[r2SCAN] Bi4 Rh6 Sr1 (No. 187): lightness (L*) = 78, a* (CIELAB colour) = -1, colour coordinate b* = 5, CIE 1976 a,b chroma = 5
[r2SCAN+rVV10] Cl3 P1 (No. 62): EFG V_zz (P) = -11.4 ×10²¹ V/m², EFG asymmetry parameter η at the P site = 0.01
[r2SCAN] Au1 Ti1 Zn2 (No. 216): plasma frequency = 4.35 eV, square root of the mean-square Fermi velocity = 4.95 ×10⁵ m/s, product of electrical resistivity ρ and carrier mean free path λ = 13.2 ×10⁻¹⁶ Ω m²
[r2SCAN] Cd1 Ge1 Pt5 (No. 123): ρλ product along the least favorable axis = 10.4 ×10⁻¹⁶ Ω m²